Calculated properties

Formula & Space group & Functional & Remark & Energy relative to the composition-weighted average of GaAl3O6 and GaIn3O6 in their Pm forms [meV per atom] \\
\hline
gallium aluminum indium oxide GaAlIn2O6 & Pm, no. 6 & PBE+D3(BJ) & doubtful: it includes the strain energy of another functional's geometry & 92.01 \\